DFT results

PET-MAD (a learned potential) run on oxygen on Ag(111), after 1000 L of O2 at 250 K finished: differential adsorption energy ΔE_diff of the last O adatoms = -1.42 eV, average adsorption energy E_ads per oxygen adatom = -1.41 eV
BEEF-vdW (VASP) run on O_ads on W(110) (O2 dose 10 L, dosing temperature 300 K) finished: differential adsorption energy ΔE_diff of the last O adatoms = -3.25 eV, average adsorption energy E_ads per oxygen adatom = -3.75 eV
r2SCAN (VASP) run on O_ads on Co(0001) (O2 dose 3 L, dosing temperature 350 K) finished: differential adsorption energy ΔE_diff of the last O adatoms = -2.75 eV, average adsorption energy E_ads per oxygen adatom = -2.78 eV
PET-MAD (a learned potential) run on O adlayer formed by exposing a monolayer of Rh on Ir(111) to 30 langmuir of O2 at 200 K finished: differential adsorption energy ΔE_diff of the last O adatoms = -1.22 eV, average adsorption energy E_ads per oxygen adatom = -2.26 eV
PET-MAD (a learned potential) run on oxygen on a monolayer of Pt on Ru(0001), after 300 L of O2 at 600 K finished: differential adsorption energy ΔE_diff of the last O adatoms = -0.983 eV, average adsorption energy E_ads per oxygen adatom = -1.42 eV
r2SCAN (VASP) run on oxygen on Pt(111), after 300 L of O2 at 600 K finished: differential adsorption energy ΔE_diff of the last O adatoms = -1.16 eV, average adsorption energy E_ads per oxygen adatom = -1.16 eV